First-principles data

When OsV₂Ta in Fm3̄m, no. 225 is calculated with r2SCAN, the net magnetization is 0.00 μB per atom.
When Mg₄GeTe₅ in I4̄, no. 82 is calculated with r2SCAN+rVV10, the net magnetization is 0.00 μB per atom.
We ran r2SCAN on Na₃Ge₃AsP₂ in P3m1, no. 156 and found that its net magnetization is 0.00 μB per atom.
When RhLiSe₂ in P3̄m1, no. 164 is calculated with r2SCAN, the net magnetization is 0.00 μB per atom.
When CuSrSb₂ in P4/nmm, no. 129 is calculated with r2SCAN, the net magnetization is 0.00 μB per atom.
When CaNa₂SiS₄ in Pc, no. 7 is calculated with r2SCAN+rVV10, the net magnetization is 0.00 μB per atom.
When Mo₂BaN₄ in Pmn2₁, no. 31 is calculated with r2SCAN, the net magnetization is 0.00 μB per atom.
When CaCl₂F₁₂ in P4/nbm, no. 125 is calculated with r2SCAN, the net magnetization is 0.00 μB per atom.